When Fe on Si's site in diamond cubic Si in Fd-3m (net spin 4 μB at charge 0 and 5 μB at charge -1) is calculated with HISS (remark: the spin is unsure; such values missed their lab check), the E_rel (q = 0, from the q = -1 geometry) is 0.08 eV, the Huang–Rhys factor S for relaxation in charge state 0 from the geometry of charge state -1 is 2.9, the ħΩ (charge 0, 0/-1 configuration coordinate) is 29 meV, the E_rel (q = -1, from the q = 0 geometry) is 0.08 eV, the Huang–Rhys factor S for relaxation in charge state -1 from the geometry of charge state 0 is 2.7 and the ħΩ (charge -1, 0/-1 configuration coordinate) is 30 meV. We ran HSE06 on a vacant O site in o-hafnium oxide in Pca2₁ (on the O site with 4 Hf neighbours at a mean 2.18 Å, net spin 1 μB at charge +1 and 0 μB at charge 0, in a metastable form at charge +1) (remark: such values missed their lab check) and found that its E_rel (q = +1, from the q = 0 geometry) is 1.04 eV, its Huang–Rhys factor S for relaxation in charge state +1 from the geometry of charge state 0 is 34, its ħΩ (charge +1, +1/0 configuration coordinate) is 24 meV, its E_rel (q = 0, from the q = +1 geometry) is 1.02 eV, its Huang–Rhys factor S for relaxation in charge state 0 from the geometry of charge state +1 is 33 and its ħΩ (charge 0, +1/0 configuration coordinate) is 25 meV. We ran r2SCAN on Ni substituting for Si in 3C-silicon carbide (net spin 2 μB at charge 0 and 3 μB at charge -1) (remark: such values missed their lab check) and found that its E_rel (q = 0, from the q = -1 geometry) is 0.24 eV, its Huang–Rhys factor S for relaxation in charge state 0 from the geometry of charge state -1 is 3.6, its ħΩ (charge 0, 0/-1 configuration coordinate) is 53 meV, its E_rel (q = -1, from the q = 0 geometry) is 0.26 eV, its Huang–Rhys factor S for relaxation in charge state -1 from the geometry of charge state 0 is 3.8 and its ħΩ (charge -1, 0/-1 configuration coordinate) is 57 meV. When Fe substituting for Si in quartz (silica) in P3₂21 (net spin 3 μB at charge +1 and 4 μB at charge 0) is calculated with HSE06 (remark: from an extrapolated curve; such values missed their lab check), the E_rel (q = +1, from the q = 0 geometry) is 0.97 eV and the Huang–Rhys factor S for relaxation in charge state +1 from the geometry of charge state 0 is 21. We ran r2SCAN on an interstitial Rh atom in hexagonal gallium nitride (net spin 2 μB at charge +1 and 1 μB at charge 0) (remark: such values missed their lab check) and found that its E_rel (q = +1, from the q = 0 geometry) is 0.68 eV. When Mn substituting for Si in β-silicon nitride (net spin 3 μB at charge 0 and 4 μB at charge -1) is calculated with DD-r2SCAN (remark: such values missed their lab check), the E_rel (q = 0, from the q = -1 geometry) is 0.80 eV, the Huang–Rhys factor S for relaxation in charge state 0 from the geometry of charge state -1 is 11, the ħΩ (charge 0, 0/-1 configuration coordinate) is 62 meV, the E_rel (q = -1, from the q = 0 geometry) is 0.90 eV, the Huang–Rhys factor S for relaxation in charge state -1 from the geometry of charge state 0 is 13 and the ħΩ (charge -1, 0/-1 configuration coordinate) is 63 meV.